Crystal; Functional; Remark; log10 of the number of compensating elementary charges per cm³
SnO grown at 500 °C (anion share 1) with Na at a doping level of 10^18.8 cm⁻³; our DFT code (r2SCAN); an upper limit; 12
WS₂ grown at 600 °C (anion share 0.3) with Ta at a doping level of 10^20.4 cm⁻³; our DFT code (r2SCAN); an upper limit; 12
ZnTe grown at 420 °C (anion share 0.6) with Cu at a doping level of 10^16.7 cm⁻³; our DFT code (r2SCAN); an upper limit; 12
SnS grown at 340 °C (anion share 1) with Na at a doping level of 10^18.68 cm⁻³; our DFT code (r2SCAN); an upper limit; 12
800 °C-grown Ge with 10^19/cm³ Al doping; VASP (PBEsol with hybrid band edges); an upper limit; 12
Cu2O, doped with 10^18 cm⁻³ Na, grown at 1100 °C with anion share 1 and 10^0 bar of hydrogen, annealed at 400 °C; HSE06 defect energies in mass-action equilibrium; hydrogen from H2 or its compound with the anion, whichever gives it the lower chemical potential; 15.61
720 °C-grown Ge with 10^20.7/cm³ Ga doping; our DFT code (r2SCAN); an upper limit; 12
MoS2, doped with 10^19.5 cm⁻³ Nb, grown at 700 °C with anion share 0.7; our DFT code (r2SCAN); an upper limit; 12